DFT results

At the HSE06 hybrid DFT level, Au on Zr's site in monoclinic ZrO2 (space group P21/c) (charge 0, spin 1/2, about C1 symmetry, nucleus: O with 3 Zr at 2.08 to 2.18 Å and 1 O at 2.38 Å, 2.38 Å from the atom with the most spin) (remark: this charge is never the stable one) shows a principal ¹⁷O hyperfine value (smallest in size) of -5.88 MHz, a principal ¹⁷O hyperfine value (middle in size) of -6.57 MHz, a principal ¹⁷O hyperfine value (largest in size) of -91.3 MHz and a core-polarization part of the isotropic ¹⁷O hyperfine coupling of 24.1 MHz. At the HSE06 hybrid DFT level, the (Hf<sub>Ga</sub> + Li<sub>Ga</sub>) complex in beta-Ga<sub>2</sub>O<sub>3</sub> (charge 0, spin 1/2, on the Ga site with 6 O at a mean 2.00 Å and the Ga site with 6 O at a mean 2.00 Å, about C1 symmetry, nucleus: O with 2 Ga at 1.80 to 1.81 Å and 1 Li at 1.98 Å, 2.91 Å from the atom with the most spin) shows a principal ¹⁷O hyperfine value (smallest in size) of -2.67 MHz, a principal ¹⁷O hyperfine value (middle in size) of -2.88 MHz, a principal ¹⁷O hyperfine value (largest in size) of -20.6 MHz and a core-polarization part of the isotropic ¹⁷O hyperfine coupling of 4.75 MHz. According to HSE06 hybrid DFT, the (Mg<sub>Hf</sub> + W<sub>Hf</sub>) complex in HfZrO<sub>4</sub> (space group Pc, No. 7) (polar orthorhombic phase, Hf and Zr in alternate (001) planes, charge -2, spin 1, about C1 symmetry, nucleus: O with 1 W at 2.02 Å and 2 Zr at 2.06 to 2.16 Å, 2.02 Å from the atom with the most spin) has a principal ¹⁷O hyperfine value (smallest in size) of 0.91 MHz, a principal ¹⁷O hyperfine value (middle in size) of -4.55 MHz, a principal ¹⁷O hyperfine value (largest in size) of 6.74 MHz and a core-polarization part of the isotropic ¹⁷O hyperfine coupling of 1.93 MHz. At the HSE06 hybrid DFT level, the (Ca<sub>Al</sub> + Hf<sub>Al</sub>) complex in α-Al<sub>2</sub>O<sub>3</sub> (space group R-3c, No. 167) (charge +1, spin 1/2, about C1 symmetry, nucleus: O with 4 Al at 1.87 to 2.18 Å and 1 O at 2.12 Å, with the most spin) shows a principal ¹⁷O hyperfine value (smallest in size) of 19.5 MHz, a principal ¹⁷O hyperfine value (middle in size) of 19.7 MHz, a principal ¹⁷O hyperfine value (largest in size) of -220 MHz and a core-polarization part of the isotropic ¹⁷O hyperfine coupling of 67.2 MHz. At the HSE06 hybrid DFT level, the (Sc<sub>Hf</sub> + W<sub>Hf</sub>) complex in monoclinic HfO<sub>2</sub> (charge -1, spin 1, about C1 symmetry, nucleus: O with 3 Hf at 2.13 to 2.26 Å and 1 W at 2.16 Å, 2.16 Å from the atom with the most spin) shows a principal ¹⁷O hyperfine value (smallest in size) of 0.66 MHz, a principal ¹⁷O hyperfine value (middle in size) of 3.97 MHz, a principal ¹⁷O hyperfine value (largest in size) of -5.13 MHz and a core-polarization part of the isotropic ¹⁷O hyperfine coupling of 1.11 MHz. At the HSE06 hybrid DFT level, Ga on Ge's site next to Si on Ge's site in rutile GeO2 (space group P42/mnm) (charge +1, spin 1, about Cs symmetry, nucleus: O with 1 Si at 1.83 Å and 2 Ge at 1.92 Å, 4.86 Å from the atom with the most spin, mean of 2 alike) shows a principal ¹⁷O hyperfine value (smallest in size) of -0.09 MHz, a principal ¹⁷O hyperfine value (middle in size) of 0.16 MHz, a principal ¹⁷O hyperfine value (largest in size) of -15.6 MHz and a core-polarization part of the isotropic ¹⁷O hyperfine coupling of 4.29 MHz. According to HSE06 hybrid DFT, the (Li<sub>Mg</sub> + Li<sub>Mg</sub>) complex in periclase (MgO) (charge -1, spin 1/2, about C2v symmetry, nucleus: O with 4 Mg at 2.04 to 2.06 Å and 2 Li at 2.10 to 2.11 Å, 3.12 Å from the atom with the most spin) (remark: HSE06, which gave the structure, may spread the hole too far) has a principal ¹⁷O hyperfine value (smallest in size) of 3.51 MHz, a principal ¹⁷O hyperfine value (middle in size) of 3.52 MHz, a principal ¹⁷O hyperfine value (largest in size) of -29.5 MHz and a core-polarization part of the isotropic ¹⁷O hyperfine coupling of 9.19 MHz. According to HSE06 hybrid DFT, Sn on Y's site in cubic Y2O3 (space group Ia-3) (charge -2, spin 1/2, on the Y site with 6 O at a mean 2.28 Å, about C3 symmetry, nucleus: O with 3 Y at 2.16 to 2.26 Å, 2.84 Å from the atom with the most spin, mean of 3 alike) (remark: this charge is never the stable one) has a principal ¹⁷O hyperfine value (smallest in size) of -21.1 MHz, a principal ¹⁷O hyperfine value (middle in size) of -21.1 MHz, a principal ¹⁷O hyperfine value (largest in size) of -33.4 MHz and a core-polarization part of the isotropic ¹⁷O hyperfine coupling of 2.97 MHz. According to HSE06 hybrid DFT, the (Ge<sub>La</sub> + N<sub>O</sub>) complex in A-La<sub>2</sub>O<sub>3</sub> (charge +3, spin 1/2, on the O site with 4 La at a mean 2.39 Å, about C1 symmetry, nucleus: O with 1 N at 1.35 Å and 5 La at 2.76 to 3.17 Å, 1.35 Å from the atom with the most spin) has a principal ¹⁷O hyperfine value (smallest in size) of 20.4 MHz, a principal ¹⁷O hyperfine value (middle in size) of 24.0 MHz, a principal ¹⁷O hyperfine value (largest in size) of -134 MHz and a core-polarization part of the isotropic ¹⁷O hyperfine coupling of 42.7 MHz. According to HSE06 hybrid DFT, the Mo<sub>Zn</sub> defect in wurtzite ZnO (charge +2, spin 1, about C3v symmetry, nucleus: O with 3 Zn at 2.03 Å and 1 Mo at 2.08 Å, 2.08 Å from the atom with the most spin) has a principal ¹⁷O hyperfine value (smallest in size) of -3.26 MHz, a principal ¹⁷O hyperfine value (middle in size) of -3.26 MHz, a principal ¹⁷O hyperfine value (largest in size) of 6.28 MHz and a core-polarization part of the isotropic ¹⁷O hyperfine coupling of 3.31 MHz. At the HSE06 hybrid DFT level, Zr on Si's site next to Zr on Si's site in α-quartz SiO2 (space group P3221) (charge -1, spin 1/2, about C1 symmetry, nucleus: O with 1 Si at 1.59 Å and 1 Zr at 1.97 Å, 1.97 Å from the atom with the most spin) (remark: a lower, rearranged state exists) shows a principal ¹⁷O hyperfine value (smallest in size) of -9.38 MHz, a principal ¹⁷O hyperfine value (middle in size) of -9.70 MHz, a principal ¹⁷O hyperfine value (largest in size) of -16.2 MHz and a core-polarization part of the isotropic ¹⁷O hyperfine coupling of 1.07 MHz.